Calculated properties

Formula; Space group; Case; Functional; Remark; Result; experiment
CdSr2O3; Imm2; (001)-plane biaxial strain: +2.4%; AM05; -; average volume per atom 16.3 Å3/atom; -
In2PdLaSi; Imm2; -; optB88-vdW; -; E_form -0.48 eV per atom; -
InZnPtBa; R3m; -; DFT-PBEsol; -; lowest ω_opt(Γ) (< 0 if imaginary) 62.02 cm-1; -
rhombohedral LaAlO3; R-3c; -3% biaxial strain in the (0001) plane; DFT-PBEsol; -; static εr 25.9; unstrained LaAlO3 (rhombohedral perovskite, R-3c): static permittivity = 23 (298 K)
ordered Ge0.25Sn0.75O2; Pmmm; -; DFT (r2SCAN); without LO-TO splitting; top zone-centre optical mode 824 cm-1; -
Mg2GeSiAs4; I-4; -; PET-OMat-S (machine-learned potential); -; E_form -0.28 eV per atom; -
InBa5; P4/mmm; (100)-plane biaxial strain: -2.4%; MACE-MPA-0 (machine-learned potential); without LO-TO splitting; top zone-centre optical mode 87 cm-1; -
wurtzite InP; P63mc; -0.75% uniaxial strain along [1-100]; DFT (r2SCAN); -; ⟨ε⊥⟩ 0.196 %; -
Hg4SSe2Te; I-42m; -; DFT (r2SCAN); -; average volume per atom 30.0 Å3/atom; -
ordered CsCl0.25Br0.75; Pm-3m; lattice parameters set to Fr4ClBr3 values; hybrid DFT (HSE06); -; computed smallest direct gap 5.401 eV; -
HgHf2Ti; P4/mmm; -; r²SCAN+SOC; -; computed energy band gap 0.00 eV; -
AlInPAs; P3m1; uniaxial strain ε = -4.5% along [1-100]; DFT (r2SCAN); -; computed smallest direct gap 1.538 eV; -
Ni4PdCo; P3m1; -; HISS; doubtful: the cell isn't fully relaxed; "average DOS within approximately ±0.2 eV of the Fermi level 0.279 states/eV per atom; spin polarization around the Fermi energy -23.69 %; maximum site-projected spin moment 1.992 Bohr magnetons"; -
NbTa5C6; P-62m; -; DFT-PBEsol; -; Debye temperature (elastic) 379.9 K; -
Mg3ZnS3Se; P3m1; -; M06-SX; -; computed energy band gap 3.51 eV; -
Ti3Zr3Ge2As; P-62m; (0001)-plane biaxial strain: +1%; DFT (r2SCAN); without LO-TO splitting; top zone-centre optical mode 307 cm-1; -
CuLaGe; P-6m2; -; WC; -; "average DOS within approximately ±0.2 eV of the Fermi level 0.691 states/eV per atom; average Fermi velocity 2.519 10⁵ m/s"; -
Ag3Pt2Y; Imm2; -; DFT-PBEsol; -; average volume per atom 18.0 Å3/atom; -
Pb2SnCGe2; I-4m2; shear strain of +1.8% between the [001] and [110] directions; DFT-PBEsol; without LO-TO splitting; top zone-centre optical mode 406 cm-1; -
SnLa2Se; R-3m; -; DFT-PBEsol; doubtful; "e-ph resistivity at 300 K (I ∥ ab) 64.75 micro-ohm cm; e-ph resistivity at 300 K (I ∥ c) 114.0 micro-ohm cm; e-ph coupling constant 0.293; average distance an electron travels between collisions at 300 K 6.777 nm"; -
LiCuSc2S4; I-42m; -; DFT (LDA); -; E_form -1.47 eV per atom; -
Au5SiSb; P4/mmm; -; DFT-PBEsol; -; average volume per atom 18.3 Å3/atom; -
Al2Cu2SeS3; C2; uniaxial strain ε = -1% along [010]; DFT (r2SCAN); without LO-TO splitting; top zone-centre optical mode 439 cm-1; -
SnCu2O2; C2/c; -; SG4; -; computed smallest direct gap 0.700 eV; -